Calculations on a Ta atom occupying a Th lattice site (Ta(Th)) in thorium scandium arsenide (ThSc3As4) [Pm-3m, cubic] (1 in every 4 substituted) with GGA-PBEsol yield a substitution energy E_sub of 1.21 eV.
Calculations on the (0 0 1) surface of cubic niobium carbide (13.4-Å-thick slab) with r²SCAN (remark: doubtful: it includes the strain energy of another functional's geometry) yield a surface energy of 1.47 J/m^2. In the lab, NbC (Fm-3m) shows a mean surface energy of 2.35 J/m².
With DFT-LDA, we obtain for a Zn atom occupying a Fe lattice site (Zn(Fe)) in Ni-Fe compound Ni3Fe [I4/mmm, tetragonal] (20% Zn-doped) a N(E) within ~0.4 eV of EF of 1.082 states/eV per atom, a near-EF spin polarization of -51.23 %, a net magnetic moment of the simulation cell (spin only) of 19.13 μB and a max. atomic spin moment ms of 2.778 μB.
Calculations on the (1 0 0) surface of scandium aluminate [C2/m, monoclinic] (10.6-Å-thick slab) with GGA-PBE yield an average nearest-neighbor distance of 1.901 Å, a separation of the film's two opposite outermost atomic planes of 10.51 Å and a minimum nearest-neighbour distance of 1.820 Å.
Calculations on ScZnAlO4 [R3m] with PBE0 yield a theoretical widest DOS gap near the Fermi level EF of 5.834 eV and a theoretical energy separation between the highest filled and lowest empty states of 5.834 eV.
With revPBE, we obtain for a neutral Al-on-Ga antisite (Al(Ga)) in Mo-Ga-Al compound Mo6GaAl [Pm-3, cubic] (32 atoms per supercell) a N(E) within ~0.4 eV of EF of 0.436 states/eV per atom.
Calculations on P substituting for S (site 1 of 3) in Mo2S3Se [P3m1] (8.33% P) with DFT-LDA yield a theoretical energy separation between the highest filled and lowest empty states of 0.000 eV.
Calculations on the (11-20) surface of indium gallium antimonide (In2GaSb3) [P3m1, trigonal] (4.5-Å-thick slab) with GGA-PBEsol yield an EA of 3.83 eV.
With GGA-PBEsol, we obtain for the (11-20) surface of Na6SbBi [P-6m2] (13.4 Å film) a surface energy of 0.39 J/m^2.
Calculations on the Li-Ag compound LiAg3 [P63/mmc, hexagonal] with GGA-PBEsol yield a N(E) within ~0.4 eV of EF of 0.294 states/eV per atom.
Calculations on Ag4CaCdN2I2 [I4/mmm, tetragonal] with GGA-PBE yield a ρ_calc of 7.001 g/cm³, an average nearest-neighbor distance of 2.512 Å, a cell length a of 6.628 Å, a unit cell dimension c of 9.350 Å and an average bond length from Ca to its 2 closest atoms of 2.452 Å.
With GGA-PBEsol, we obtain for the (1 1 0) surface of PtNiGeSi [Pmm2, orthorhombic] (4.7-Å-thick slab) a surface energy of 0.82 J/m^2.